{"formula": "KCdBiBr6", "sg": "P312", "xc": "HSE", "elastic constant C33 [GPa]": 11.05, "elastic constant C44 [GPa]": 4.54, "Poisson's ratio (Hill average)": 0.322, "longitudinal speed of sound in a polycrystal [km/s]": 2.130, "transverse speed of sound in a polycrystal [km/s]": 1.092, "elastic Debye temperature [K]": 108.7}
{"formula": "La4AgS7", "sg": "C2/m", "case": "-1.2% biaxial strain in the (010) plane", "xc": "HSE", "remark": "doubtful: a missing or small moment may come from starting with too little spin, or none", "theoretical band gap [eV]": 0.00}
{"formula": "NbWMo2Se8", "sg": "Imm2", "xc": "r2SCAN+D3(BJ)", "volume [Å³ per atom]": 20.8}
{"formula": "Sr3Ir", "sg": "P6322", "xc": "r²SCAN", "density of states within about 0.2 eV of the Fermi level [states/eV per atom]": 0.523}
{"formula": "Ti2PtNiGe2", "sg": "R3m", "xc": "HSE", "theoretical band gap [eV]": 1.14}
{"formula": "HfCoNiSi2", "sg": "Cccm", "case": "+2.4% biaxial strain in the (001) plane", "xc": "MACE-MPA-0 (machine-learned potential)", "energy relative to the unstrained cell [meV/atom]": 15.27, "mean in-plane stress, positive in tension [GPa]": 7.274}
{"formula": "MnCo2", "sg": "Fd-3m", "xc": "PET-OMat-S (machine-learned potential)", "shear modulus (Hill average) [GPa]": 51.39, "Young's modulus (Hill average) [GPa]": 139.0, "elastic constant C11 [GPa]": 196.6, "elastic constant C12 [GPa]": 136.8, "elastic constant C44 [GPa]": 73.83, "Poisson's ratio (Hill average)": 0.352}
{"formula": "MgCd2Sc6Al3", "sg": "C2/m", "xc": "MACE-MPA-0 (machine-learned potential)", "remark": "without LO-TO splitting", "highest zone-center phonon [cm⁻¹]": 279}
{"formula": "Mn4CoRh7Al4", "sg": "P-43m", "xc": "SevenNet-0 (machine-learned potential)", "formation energy [eV per atom]": -0.66}
{"formula": "aluminum monotelluride", "sg": "C2/m", "case": "on the lattice of GaTe", "xc": "rev-vdW-DF2", "theoretical band gap [eV]": 1.29}
{"formula": "ordered Mg0.6Hg0.4S0.2Te0.8", "sg": "R3m", "case": "+3% uniaxial strain along [1-100], other dimensions held", "xc": "SCAN+rVV10", "theoretical band gap [eV]": 0.32}
{"formula": "In4Al2P3As3", "sg": "P3m1", "case": "on the lattice of In4Ga2P3As3", "xc": "r2SCAN0", "theoretical smallest direct gap [eV]": 2.293}